{"formula": "InGaZnO4", "sg": "P2/m", "case": "W on In's site next to a vacancy of In, Ga and Zn ordered in rows, charge +1, spin 1/2, on the In site with 6 O at a mean 2.19 Å and the In site with 6 O at a mean 2.19 Å, about C1 symmetry, nucleus: In with 6 O at 2.12 to 2.25 Å, 2.22 Å from the atom with the most spin", "xc": "PBEsol on HSE06 geometries", "CQ(¹¹⁵In) [MHz]": 148, "site spin magnetisation (Voronoi-cell integration) [electrons]": -0.004}
{"formula": "cubic indium(III) oxide", "case": "complex of Ge at the In position and N at the O position (Ge_{In}–N_{O}), charge +1, spin 1/2, on the In site with 6 O at a mean 2.18 Å, about C1 symmetry, nucleus: In with 5 O at 2.10 to 2.26 Å and 1 N at 2.50 Å, 2.5 Å from the atom with the most spin", "xc": "DD-PBE0 on HSE06 geometries", "remark": "this charge is never the stable one", "CQ(¹¹⁵In) [MHz]": -180, "site spin magnetisation (Voronoi-cell integration) [electrons]": 0.012}
{"formula": "α-Al2O3", "sg": "R-3c", "case": "In on Al's site, charge +1, spin 1/2, about C1 symmetry, nucleus: In with 6 O at 1.99 to 2.37 Å, part of the defect, 2.37 Å from the atom with the most spin", "xc": "r2SCAN on HSE06 geometries", "CQ(¹¹⁵In) [MHz]": 204, "site spin magnetisation (Voronoi-cell integration) [electrons]": 0.005}